Ir4Au2B3 (Amm2)
functional: r2SCAN
first-neighbor distance r(Ir–B): 2.11 angstrom
closest Au–Au contact distance: 2.81 angstrom